Computed values

AlIn8As9 (space group R3m), far pair by r2SCAN meta-GGA => calculated largest energy gap near the Fermi level 0.380 eV, calculated HOMO-LUMO gap 0.380 eV
CdAs<sub>2</sub> (space group P4<sub>1</sub>2<sub>1</sub>2, No. 92), neutral As vacancy (V<sub>As</sub>) (site 1 of 2), 24-atom cell by HSE06 hybrid DFT => calculated largest energy gap near the Fermi level 0.607 eV, calculated HOMO-LUMO gap 0.000 eV [measured: undoped CdAs2 (tetragonal, I4122): band gap 1.0 eV]
AlBa<sub>3</sub>N<sub>3</sub> (space group P6<sub>3</sub>/m, No. 176), neutral Al vacancy (V<sub>Al</sub>), 42-atom cell by r2SCAN meta-GGA => calculated largest energy gap near the Fermi level 0.415 eV, calculated HOMO-LUMO gap 0.415 eV
Cu2HgSiSe4 (space group I-42m), neutral Hg interstitial, 32-atom cell by HSE06 hybrid DFT => calculated largest energy gap near the Fermi level 0.318 eV, calculated HOMO-LUMO gap 0.000 eV
As<sub>2</sub>O<sub>3</sub> (space group C2, No. 5), Sn replacing As (Sn<sub>As</sub>), 1 in 12 by DFT-LDA => calculated largest energy gap near the Fermi level 2.689 eV, calculated HOMO-LUMO gap 0.180 eV [measured: undoped As2O3 (phase not stated): band gap 4.0 eV (approximate value)]
KSrBrI2 (space group Cmcm), neutral Sr-on-I antisite, 30-atom cell by HSE06 hybrid DFT => calculated largest energy gap near the Fermi level 2.832 eV, net spin magnetisation per cell 1 μB, maximum atom-resolved spin moment 0.112 μB
Ga<sub>2</sub>InAs<sub>3</sub> (space group P-4m2, No. 115), Be replacing Ga (Be<sub>Ga</sub>) (site 2 of 3), 1 in 8 by r2SCAN meta-GGA => calculated largest energy gap near the Fermi level 0.688 eV, calculated HOMO-LUMO gap 0.000 eV
NiLaO<sub>6</sub>At (space group P312, No. 149), neutral F interstitial defect (F<sub>i</sub>), 27-atom cell by HSE06 hybrid DFT (remark: doubtful) => calculated largest energy gap near the Fermi level 1.086 eV